crystal	symmetry	theory	result
SrBiF7	P2_1/m	r2SCAN	elastic constant (C11) 72.7 GPa; elastic constant (C12) 40.7 GPa; elastic constant (C13) 27.5 GPa; elastic constant (C22) 90.2 GPa; elastic constant (C23) 39.4 GPa; elastic constant (C33) 95.9 GPa
LaMgCuP2	P3m1	r2SCAN	elastic constant (C11) 149 GPa; elastic constant (C12) 43.0 GPa; elastic constant (C13) 51.4 GPa; elastic constant (C33) 132 GPa; elastic constant (C44) 43.0 GPa; elastic constant (C14) 5.1 GPa
FeSn2V3(PO4)6	P1	r2SCAN+U	elastic constant (C24) 1.9 GPa; elastic constant (C25) -0.2 GPa; elastic constant (C26) -0.5 GPa; elastic constant (C34) 4.1 GPa; elastic constant (C35) -0.5 GPa; elastic constant (C36) 0.5 GPa
YBiMg2O6	R3	r2SCAN	elastic constant (C11) 249 GPa; elastic constant (C12) 107 GPa; elastic constant (C13) 74.7 GPa; elastic constant (C33) 193 GPa; elastic constant (C44) 77.9 GPa; elastic constant (C14) 2.5 GPa
ZrVP	Pnma	r2SCAN	elastic constant (C11) 331 GPa; elastic constant (C12) 155 GPa; elastic constant (C13) 90.0 GPa; elastic constant (C22) 281 GPa; elastic constant (C23) 116 GPa; elastic constant (C33) 337 GPa
SrCu2Se2	Pnma	r2SCAN	elastic constant (C11) 92.7 GPa; elastic constant (C12) 43.0 GPa; elastic constant (C13) 53.1 GPa; elastic constant (C22) 121 GPa; elastic constant (C23) 39.8 GPa; elastic constant (C33) 122 GPa
DyNiAl4	Cmcm	r2SCAN	elastic constant (C11) 192 GPa; elastic constant (C12) 45.4 GPa; elastic constant (C13) 79.0 GPa; elastic constant (C22) 202 GPa; elastic constant (C23) 58.8 GPa; elastic constant (C33) 155 GPa
B32 NaIn	-	r2SCAN	elastic constant (C11) 41.5 GPa; elastic constant (C12) 21.5 GPa; elastic constant (C44) 25.2 GPa
Ni2Mn3Fe(PO4)6	P1	r2SCAN+U	elastic constant (C11) 220 GPa; elastic constant (C12) 119 GPa; elastic constant (C13) 109 GPa; elastic constant (C22) 233 GPa; elastic constant (C23) 107 GPa; elastic constant (C33) 240 GPa
copper(II) hexafluorozirconate	P-1	r2SCAN	elastic constant (C24) -9.5 GPa; elastic constant (C25) 0.9 GPa; elastic constant (C26) -5.1 GPa; elastic constant (C34) 10.7 GPa; elastic constant (C35) -2.5 GPa; elastic constant (C36) -4.2 GPa
Rb3In(IO3)6	P-1	r2SCAN	elastic constant (C45) 4.6 GPa; elastic constant (C46) 0.1 GPa; elastic constant (C56) -1.0 GPa
ordered RhGe0.25Si0.75	Pm	r2SCAN	elastic constant (C46) -1.1 GPa
La9Al3O2	P-3m1	r2SCAN	elastic constant (C11) 93.3 GPa; elastic constant (C12) 28.8 GPa; elastic constant (C13) 29.8 GPa; elastic constant (C33) 84.1 GPa; elastic constant (C44) 30.7 GPa; elastic constant (C14) 1.7 GPa
Sc4SiTe2S	P2/m	r2SCAN	elastic constant (C46) 16.5 GPa
Cu2NiSi	I-4m2	r2SCAN	elastic constant (C11) 234 GPa; elastic constant (C12) 153 GPa; elastic constant (C13) 184 GPa; elastic constant (C33) 218 GPa; elastic constant (C44) 90.7 GPa; elastic constant (C66) 89.3 GPa
Rb2CaCeO4	P2/m	r2SCAN	elastic constant (C46) 1.4 GPa